{"formula": "Li2AgAl", "sg": "F-43m", "case": "r2SCAN structure", "xc": "PBEsol", "ρ₀λ product (constant mean free path approximation) [×10⁻¹⁶ Ω m²]": 8.89}
{"formula": "Al2 Ni1 Sc1", "sg": "Cmcm, no. 63", "xc": "HSE06", "remark": "not checked against measurements", "a-axis ρ₀λ figure of merit in the constant-mean-free-path approximation [×10⁻¹⁶ Ω m²]": 11.7, "ρ₀λ product along b (constant mean free path approximation) [×10⁻¹⁶ Ω m²]": 16.2, "c-axis ρ₀λ figure of merit in the constant-mean-free-path approximation [×10⁻¹⁶ Ω m²]": 23.8, "direction-averaged ρ₀λ product (constant mean free path approximation) [×10⁻¹⁶ Ω m²]": 15.9}
{"formula": "Al1 B4 Lu1", "sg": "Cmmm, no. 65", "case": "at the r2SCAN equilibrium geometry, lattice constants ordered c < a < b", "xc": "PBEsol", "a-axis ρ₀λ figure of merit in the constant-mean-free-path approximation [×10⁻¹⁶ Ω m²]": 30.3, "ρ₀λ product along b (constant mean free path approximation) [×10⁻¹⁶ Ω m²]": 41.8, "c-axis ρ₀λ figure of merit in the constant-mean-free-path approximation [×10⁻¹⁶ Ω m²]": 12.4, "resistivity times electron mean free path (same λ for all states, from the directional mean of the conductivity) [×10⁻¹⁶ Ω m²]": 21.8}
{"formula": "Ca1 Zn11", "sg": "I41/amd, no. 141", "case": "crystal structure from r2SCAN", "xc": "HSE06", "a-axis ρ₀λ figure of merit in the constant-mean-free-path approximation [×10⁻¹⁶ Ω m²]": 21.8, "c-axis ρ₀λ figure of merit in the constant-mean-free-path approximation [×10⁻¹⁶ Ω m²]": 26.0, "resistivity times electron mean free path (same λ for all states, from the directional mean of the conductivity) [×10⁻¹⁶ Ω m²]": 23.1}
{"formula": "La1 Pt1 Si2", "sg": "Cmcm, no. 63", "case": "at the r2SCAN equilibrium geometry, lattice constants ordered c < a < b", "xc": "HSE06", "a-axis ρ₀λ figure of merit in the constant-mean-free-path approximation [×10⁻¹⁶ Ω m²]": 14.8, "ρ₀λ product along b (constant mean free path approximation) [×10⁻¹⁶ Ω m²]": 29.5, "c-axis ρ₀λ figure of merit in the constant-mean-free-path approximation [×10⁻¹⁶ Ω m²]": 14.0, "resistivity times electron mean free path (same λ for all states, from the directional mean of the conductivity) [×10⁻¹⁶ Ω m²]": 17.3}
{"formula": "Heusler LuCu2In", "case": "crystal structure from r2SCAN", "xc": "HSE06", "ρ₀λ product (constant mean free path approximation) [×10⁻¹⁶ Ω m²]": 15.3}
{"formula": "Os1 Si1", "sg": "Pm-3m, no. 221", "xc": "HSE06", "remark": "not checked against measurements", "ρ₀λ product (constant mean free path approximation) [×10⁻¹⁶ Ω m²]": 15.5}
{"formula": "In1 Li2 Pt1", "sg": "F-43m, no. 216", "xc": "HSE06", "remark": "not checked against measurements", "ρ₀λ product (constant mean free path approximation) [×10⁻¹⁶ Ω m²]": 9.31}
{"formula": "half-Heusler NiZnSb", "case": "crystal structure from r2SCAN", "xc": "PBEsol", "ρ₀λ product (constant mean free path approximation) [×10⁻¹⁶ Ω m²]": 9.88}
{"formula": "La1 Rh1 Si1", "sg": "P213, no. 198", "case": "crystal structure from r2SCAN", "xc": "r²SCAN + SOC", "ρ₀λ product (constant mean free path approximation) [×10⁻¹⁶ Ω m²]": 38.1}
{"formula": "Ca1 Hg1 Sn1", "sg": "P63mc, no. 186", "case": "crystal structure from r2SCAN", "xc": "LAK", "a-axis ρ₀λ figure of merit in the constant-mean-free-path approximation [×10⁻¹⁶ Ω m²]": 86.9, "c-axis ρ₀λ figure of merit in the constant-mean-free-path approximation [×10⁻¹⁶ Ω m²]": 204, "resistivity times electron mean free path (same λ for all states, from the directional mean of the conductivity) [×10⁻¹⁶ Ω m²]": 107}
{"formula": "Cd1 Ti2", "sg": "I4/mmm, no. 139", "case": "crystal structure from r2SCAN", "xc": "PBEsol", "a-axis ρ₀λ figure of merit in the constant-mean-free-path approximation [×10⁻¹⁶ Ω m²]": 15.2, "c-axis ρ₀λ figure of merit in the constant-mean-free-path approximation [×10⁻¹⁶ Ω m²]": 27.7, "resistivity times electron mean free path (same λ for all states, from the directional mean of the conductivity) [×10⁻¹⁶ Ω m²]": 17.9}